DFT results

a-In-Ga-O (cation ratio In:Ga = 1:5), Ga atom (bonded to 4 O; 3.16 Å from the defect) at an O vacancy (charge 0; the missing O was bonded to 2 In and 2 Ga; nearest metals Ga at 1.0 Å, Ga at 2.2 Å, In at 2.2 Å, In at 2.8 Å and Ga at 3.2 Å)
functional: HSE06 on r2SCAN geometries
remark: such values missed their lab check; a learned potential made the glass
⁷¹Ga quadrupole coupling constant (C_Q): 27.6 MHz

amorphous In-Ga-Zn oxide (In:Ga:Zn = 1:4:1), Ga atom (bonded to 4 O at 1.82 to 1.88 Å) (the 3rd highest in coupling of 3 such), defect-free, quenched sample 3
functional: r2SCAN with semicore states
remark: such values missed their lab check; a learned potential made the glass
⁷¹Ga quadrupole coupling constant (C_Q): 12.7 MHz

a-Ga-Zn-O (cation ratio Ga:Zn = 5:1), Ga atom (bonded to 4 O at 1.79 to 1.89 Å) (the higher in coupling of 2 such), non-defective cell, melt-quench realization 3
functional: r2SCAN with semicore states
remark: such values missed their lab check; a learned potential made the glass
⁷¹Ga quadrupole coupling constant (C_Q): -22.3 MHz

a-Ga-Zn-O (cation ratio Ga:Zn = 2:1), Ga atom (bonded to 4 O; 2.95 Å from the defect) at an O vacancy holding one H (charge -1; as H on metal; the missing O was bonded to 2 Ga and 1 Zn; nearest metals Ga at 1.4 Å, Zn at 1.8 Å, Ga at 2.2 Å, Ga at 3.1 Å and Ga at 3.2 Å)
functional: LAK on r2SCAN geometries
remark: such values missed their lab check; a learned potential made the glass; metals trap two of the electrons
⁷¹Ga quadrupole coupling constant (C_Q): 20.6 MHz